DFT results

| formula | symmetry | functional | computed band-gap energy [eV] | observed |
|---|---|---|---|---|
| TaSSe | P2_1/m, no. 11 | DFT (LDA) | 0.00 | TaSSe (phase not stated): band gap 0 eV (a metal, no gap) |